Computed values

β-SiC, substitutional Fe impurity at the Si site (Fe_Si), 3C polytype, charge +2, spin 1, about Td symmetry, nucleus: Si with 4 C at 1.87 to 1.92 Å, 3.11 Å from the atom with the most spin, mean of 12 alike; r²SCAN on HSE06 geometries (remark: may be spin-contaminated; the isotropic part lacks core polarization); isotropic hyperfine interaction with the ²⁹Si nucleus -12.3 MHz; ²⁹Si dipolar hyperfine coupling T (A∥ = a_iso + 2T) -1.44 MHz
diamond cubic Si (Fd-3m), Pt–Se complex (Pt_Si–Se_Si), charge 0, spin 1, about C3v symmetry, nucleus: Si with 4 Si at 2.35 to 2.36 Å, 6.0 Å from the atom with the most spin, mean of 3 alike; r²SCAN on HSE06 geometries (remark: the ground state is unsure; sensitive to the k-mesh; the isotropic part lacks core polarization); isotropic hyperfine interaction with the ²⁹Si nucleus -5.91 MHz; ²⁹Si dipolar hyperfine coupling T (A∥ = a_iso + 2T) -0.97 MHz
beta-Si3N4 (P6_3/m), C–Ge complex (C_Si–Ge_Si), charge +1, spin 1/2, about C1 symmetry, nucleus: Si with 4 N at 1.72 to 1.74 Å, 3.34 Å from the atom with the most spin; r²SCAN on HSE06 geometries (remark: the isotropic part lacks core polarization); isotropic hyperfine interaction with the ²⁹Si nucleus 4.07 MHz; ²⁹Si dipolar hyperfine coupling T (A∥ = a_iso + 2T) -0.63 MHz
Si2N2O (Cmc2_1), C–N complex (C_N–N_O), charge +1, spin 1/2, about C1 symmetry, nucleus: Si with 3 N at 1.65 to 1.71 Å and 1 C at 1.83 Å, 1.71 Å from the atom with the most spin; HSE06 (remark: the isotropic part lacks core polarization); isotropic hyperfine interaction with the ²⁹Si nucleus 14.5 MHz; ²⁹Si dipolar hyperfine coupling T (A∥ = a_iso + 2T) -7.69 MHz